Computed values

Cu₃S₂Se (No. 187), +2.4% uniaxial strain along [0001] by SevenNet-l3i5 (machine-learned potential) => strain energy Es 4.036 meV atom⁻¹, uniaxial normal stress (compression negative) 2.960 GPa
wurtzite AlN, -4.5% uniaxial strain along [11-20], other dimensions held by PBE+D3(BJ) (remark: doubtful: it includes the strain energy of another functional's geometry) => strain energy Es 16.57 meV atom⁻¹
In3P2As (P3m1), +1.5% biaxial strain in the (0001) plane by PET-OMat-S+D3(BJ) (machine-learned potential) => strain energy Es 4.438 meV atom⁻¹, ⟨σ∥⟩ (tension positive) 1.789 GPa
In₅GaSe₅S (No. 156), +3% uniaxial strain along [1-100] by PBEsol+D3 => strain energy Es 4.207 meV atom⁻¹, uniaxial normal stress (compression negative) 1.790 GPa
CaZn₂Sb₂ (No. 164), +3% biaxial strain in the (0001) plane, other dimensions held by PET-MAD-S 1.6 (machine-learned potential) => strain energy Es 16.28 meV atom⁻¹, ⟨σ∥⟩ (tension positive) 3.186 GPa
SOD-MgO, -1% biaxial strain in the (001) plane by rigid-ion Morse (force field) => strain energy Es 1.698 meV atom⁻¹, ⟨σ∥⟩ (tension positive) -1.826 GPa
Sr₂ZnMoO₆ (No. 225), -3% biaxial strain in the (110) plane, other dimensions held by PET-MAD-S 1.6 (machine-learned potential) => strain energy Es 25.78 meV atom⁻¹, ⟨σ∥⟩ (tension positive) -11.97 GPa
BaSrNBr (No. 160), +2.4% uniaxial strain along [0001], other dimensions held by DFT-PBEsol => strain energy Es 3.818 meV atom⁻¹, uniaxial normal stress (compression negative) 1.943 GPa
double perovskite Cs₂AgSbCl₆ (No. 225), -3% uniaxial strain along [001] by PET-OMAD-S (machine-learned potential) => strain energy Es 3.335 meV atom⁻¹, uniaxial normal stress (compression negative) -1.264 GPa
BAlNP (No. 160), +2% biaxial strain in the (0001) plane by SevenNet-l3i5 (machine-learned potential) => strain energy Es 9.289 meV atom⁻¹, ⟨σ∥⟩ (tension positive) 6.271 GPa
BiCu₃S₃ (No. 148), +1.6% biaxial strain in the (0001) plane, other dimensions held by PET-OMAD-S+D3(BJ) (machine-learned potential) => strain energy Es 4.592 meV atom⁻¹, ⟨σ∥⟩ (tension positive) 2.606 GPa
CoNiAl₂ (No. 4), -3% uniaxial strain along [100] by EAM (force field) => strain energy Es 6.389 meV atom⁻¹, uniaxial normal stress (compression negative) -7.262 GPa